DFT results

With PBE, we obtain for TiSiC2 [P3m1] (P3m1 order with 12% unlike pairs) a relative energy E_rel (reference: P63mc ordering) of -77.34 meV per atom.
With PET-OMat-S (machine-learned potential), we obtain for ordered CdSe0.4Te0.6 [#160] a ΔH_f of -0.51 eV atom⁻¹.
Calculations on Li2O6TiW [#83] with WC (remark: doubtful: it includes the strain energy of another functional's geometry) yield a ΔH_f of -2.43 eV atom⁻¹.
Calculations on antiperovskite Sc3InN [Pm-3m] with PBE yield a ΔH_f of -1.13 eV atom⁻¹.